Task: estimate the r2SCAN meta-GGA result for an ordered alloy with In substituting for 1 of 8 Al atoms in AlN (aluminum nitride) [P63mc] (B4 parent lattice, cell formula Al7InN8, cell symmetry P3m1, total charge 0, tensile axis [0001], uniaxial stress conditions) (remark: not checked against measurements; earlier instabilities weren't tested).
Answer: theoretical tensile strength, taken at the first true-stress peak 36.6 GPa, engineering tensile strain at peak stress 14 % and ideal tensile strength change (σ_alloy − σ_host)/σ_host -14.3 %

Task: estimate the RPBE result for interstitial O at the Σ3 (111)[1-10] symmetric tilt grain boundary in bcc W (one O atom per 0.17 nm² of boundary, pulled along its normal at 0 K with the lateral lattice held, 30-site bicrystal 4.5 Å across at its narrowest with boundaries 14 Å apart) (remark: not checked against measurements; usually a few % past an instability).
Answer: theoretical tensile strength from the maximum of the normal stress–strain curve 19.0 GPa

Q: What does r2SCAN meta-GGA give for GaAs (gallium arsenide) [F-43m] (under uniaxial tension along [110], all other stress components relaxed) (remark: this method missed its lab check)?
A: The theoretical tensile strength, taken at the first true-stress peak is 13.6 GPa and the σ_ideal/E is 0.113.